According to r2SCAN meta-GGA, rhombohedral BiFeO3 (bismuth iron oxide) (R3m) has a magnetization M of 0.87 μB per atom. Measurements on BiFeO3 (perovskite) find a saturation moment per atom of 0.01 μB (in a saturating field, 5 K, weak ferromagnetism of canted antiferromagnet, epitaxial film, SQUID magnetometry).
According to DFT-LDA, Na2Hg (I4/mcm) has a min. optical phonon freq. at Γ (imag. as negative) of 48.64 1/cm.
According to WC, monoclinic YAlN2 (yttrium aluminum nitride) (C2/m) has an average electron effective mass of 0.32 m_e.
At the r2SCAN meta-GGA level, TaNb3O8 (Pmmm) shows a unit-cell parameter a of 2.898 Å, a b-axis lattice constant of 6.981 Å, a lattice constant c of 6.992 Å, a density ρ of 6.899 g/cm³, an average nearest-neighbor distance ⟨dNN⟩ of 2.008 Å and a shortest Ta–neighbor distance in the first coordination shell of 1.988 Å.
At the DFT (PBE) level, tetragonal SnGe4Te5 (I4/mmm) (at 4 GPa) shows a volume per atom of 26.4 Å^3/atom.
According to DFT (PBE), MnFeCo3Pt3 (P4mm) (on the lattice of MnFeCo3Ni3) has an average nearest-neighbor distance ⟨dNN⟩ of 2.417 Å and an average distance from the Pt site to its 12 nearest neighbors of 2.575 Å.
At the DFT-LDA level, Ga2SiTe (P3m1) (remark: without LO-TO splitting) shows a highest optical phonon frequency at Γ of 384 1/cm.
At the r2SCAN meta-GGA level, a 2D form of HfSn3Se6S2 (-0.75% biaxial strain in its plane) shows an electron affinity (EA) of 5.80 eV.
At the WC level, rhombohedral intermetallic Pd3Fe (R-3m) (on the lattice of Ni3Fe) shows a magnetization M of 0.71 μB per atom. As measured, unstrained Pd3Fe (Cu3Au type, Pm-3m) has a saturation moment per atom of 1 μB (approximate value).
According to SevenNet-0 (machine-learned potential), hexagonal Rh6PbGe (rhodium lead germanide) (P-6m2) has an elastic modulus C11 of 148.6 GPa, an elastic modulus C12 of 242.7 GPa, an elastic modulus C13 of 150.5 GPa, an elastic modulus C33 of 253.6 GPa and an elastic modulus C44 of -7.47 GPa.
According to DFT (PBE), hexagonal Y2BiP3 (yttrium bismuth phosphide) (P-6m2) (remark: doubtful) has a N(E) within ~0.2 eV of EF of 0.154 states/eV per atom.
At the PBE+U level, Li4FeF7 (F-43m) shows a volume per atom of 12.3 Å^3/atom.
According to PBE+D3(BJ), SnSSe (Cm) (+2.4% biaxial strain in the (100) plane) has a calculated lowest direct bandgap of 0.714 eV.
According to mBJ, Cd2SnGeO6 (R3) has a calculated lowest direct bandgap of 3.148 eV.
At the DFT (PBE) level, trigonal Cu2InGaO4 (copper indium gallium oxide) (P-3m1) (at 12 GPa) shows an average electron effective mass of 0.46 m_e.
According to PET-OMat-S (machine-learned potential), A15 Mo3Os (Pm-3n) (-2.4% biaxial strain in the (001) plane) (remark: without LO-TO splitting) has a highest optical phonon frequency at Γ of 303 1/cm.